DFT results

Crystal	Symmetry	Functional	Result
cesium tetrabromopalladate(II)	No. 123	an optimally tuned hybrid (PBE-based, with a spin-orbit correction)	computed difference between the minimum direct gap and the fundamental gap with the optimally tuned hybrid functional 0.08 eV
thorium nitride fluoride	No. 166	an optimally tuned hybrid (PBE-based, with a spin-orbit correction)	computed difference between the minimum direct gap and the fundamental gap with the optimally tuned hybrid functional 0.00 eV
LaPoI	No. 14	an optimally tuned hybrid (PBE-based, with a spin-orbit correction)	computed difference between the minimum direct gap and the fundamental gap with the optimally tuned hybrid functional 0.10 eV
perovskite potassium magnesium fluoride	No. 221	an optimally tuned hybrid (PBE-based)	computed difference between the minimum direct gap and the fundamental gap with the optimally tuned hybrid functional 0.29 eV; tuned fraction of short-range exact exchange 46.5 %; WF spread Ω for the orbital used to tune the hybrid 0.65 Å²
HfSn2S6	P-3m1	an optimally tuned hybrid (PBE-based, with a spin-orbit correction)	computed difference between the minimum direct gap and the fundamental gap with the optimally tuned hybrid functional 0.58 eV
BeAu2I4	No. 88	an optimally tuned hybrid (PBE-based, with a spin-orbit correction)	computed difference between the minimum direct gap and the fundamental gap with the optimally tuned hybrid functional 0.00 eV
Li2Ca4O5	No. 164	an optimally tuned hybrid (PBE-based)	computed difference between the minimum direct gap and the fundamental gap with the optimally tuned hybrid functional 0.43 eV; tuned fraction of short-range exact exchange 31.6 %; WF spread Ω for the orbital used to tune the hybrid 1.15 Å²
Cd4BeTe5	No. 44	an optimally tuned hybrid (PBE-based, with a spin-orbit correction)	computed difference between the minimum direct gap and the fundamental gap with the optimally tuned hybrid functional 0.00 eV
Zn4SiTe6	C222	an optimally tuned hybrid (PBE-based, with a spin-orbit correction)	computed difference between the minimum direct gap and the fundamental gap with the optimally tuned hybrid functional 0.09 eV
CsAlO2	Fd-3m	an optimally tuned hybrid (PBE-based, with a spin-orbit correction)	computed difference between the minimum direct gap and the fundamental gap with the optimally tuned hybrid functional 0.00 eV
La3SbSe3	No. 9	an optimally tuned hybrid (PBE-based, with a spin-orbit correction)	computed difference between the minimum direct gap and the fundamental gap with the optimally tuned hybrid functional 0.00 eV
RbLuS2	No. 166	an optimally tuned hybrid (PBE-based, with a spin-orbit correction)	computed difference between the minimum direct gap and the fundamental gap with the optimally tuned hybrid functional 0.91 eV